{"compound": "Ga4AgIr3La2", "space_group": "P-4m2", "system": "neutral gallium-site vacancy (V_{Ga}) (site 2 of 3), 30-atom supercell, referenced to the pure elements", "method": "r2SCAN+rVV10", "formation energy [eV]": 2.2}
{"compound": "ordered Hf0.75Ti0.25S0.5Se1.5", "space_group": "P3m1", "system": "neutral native sulfur interstitial (S_{i}), 48-atom supercell, referenced to the pure elements", "method": "PET-OMat-S+D3(BJ) (machine-learned potential)", "formation energy [eV]": 1.9}
{"compound": "Ca2Cu4PtGe3", "space_group": "P-4m2", "system": "neutral Pt-on-Ge antisite (4-fold site), 30-atom cell, from the pure elements", "method": "r2SCAN+SOC", "formation energy [eV]": -0.4}
{"compound": "Zn6S2SeTe3", "space_group": "Cm", "system": "neutral antisite selenium on the tellurium sublattice (Se_{Te}) (site 2 of 3), 36-atom supercell, referenced to the pure elements", "method": "DFT-HSE06", "remark": "doubtful: it includes the strain energy of another functional's geometry", "formation energy [eV]": -0.6}
{"compound": "NiCoCuS4", "space_group": "Imma", "system": "neutral antisite copper on the nickel sublattice (Cu_{Ni}), 28-atom supercell, referenced to the pure elements", "method": "MACE-MPA-0 (machine-learned potential)", "formation energy [eV]": 1.2}
{"compound": "Pd12Sc3Mg", "space_group": "P4/mmm", "system": "neutral scandium-site vacancy (V_{Sc}) (site 2 of 2), 32-atom supercell, referenced to the pure elements", "method": "PET-OMat-S (machine-learned potential)", "formation energy [eV]": 4.7}
{"compound": "Ga2MgCa5", "space_group": "Fmmm", "system": "neutral antisite gallium on the calcium sublattice (Ga_{Ca}) (14-fold site), 32-atom supercell, referenced to the pure elements", "method": "r2SCAN+rVV10+SOC", "formation energy [eV]": 0.1}
{"compound": "Hf5TiC5N", "space_group": "P2/m", "system": "neutral interstitial hydrogen (H_{i}), 24-atom supercell, referenced to the pure elements", "method": "r2SCAN-L", "remark": "doubtful: it includes the strain energy of another functional's geometry", "formation energy [eV]": 1.1}
{"compound": "Zr3Ti3GeSi2", "space_group": "P31m", "system": "neutral Zr vacancy, 27-atom cell, from the pure elements", "method": "PET-MAD-S 1.6 (machine-learned potential)", "formation energy [eV]": 4.1}
{"compound": "ScK2CsP2O8", "space_group": "P-3m1", "system": "neutral antisite cesium on the potassium sublattice (Cs_{K}), 28-atom supercell, referenced to the pure elements", "method": "DFT-PBEsol", "formation energy [eV]": 0.5}
{"compound": "Ta3Zr2C5", "space_group": "I4/mmm", "system": "neutral carbon-site vacancy (V_{C}) (next to 6 Ta), 50-atom supercell, referenced to the pure elements", "method": "PET-MAD-S 1.6 (machine-learned potential)", "formation energy [eV]": 0.7}
{"compound": "HfZrVS6", "space_group": "R3", "system": "neutral Hf interstitial, 36-atom cell, from the pure elements", "method": "r2SCAN+D3(BJ)", "remark": "doubtful: the run may have ended in a false, metastable or unconverged electronic or spin state", "formation energy [eV]": -5.5}
{"compound": "Sn5Ge4Si3", "space_group": "Pm", "system": "neutral germanium-site vacancy (V_{Ge}) (next to 2 Si and 2 Sn), 24-atom supercell, referenced to the pure elements", "method": "r2SCAN+rVV10+SOC", "remark": "doubtful: it includes the strain energy of another functional's geometry", "formation energy [eV]": 1.5}
{"compound": "Ca2RhPt3Ga4", "space_group": "P-4m2", "system": "neutral Pt vacancy (4-fold site), 30-atom cell, from the pure elements", "method": "PET-MAD-S 1.6 (machine-learned potential)", "formation energy [eV]": 2.1}
{"compound": "BaSi6", "space_group": "Cmcm", "system": "neutral interstitial boron (B_{i}), 28-atom supercell, Si-rich conditions", "method": "SOGGA", "remark": "doubtful: it includes the strain energy of another functional's geometry", "formation energy [eV]": 1.5}
{"compound": "Pd8MgCa3", "space_group": "Cm", "system": "neutral interstitial carbon (C_{i}), 36-atom supercell, referenced to the pure elements", "method": "TM", "remark": "doubtful: it includes the strain energy of another functional's geometry", "formation energy [eV]": 1.9}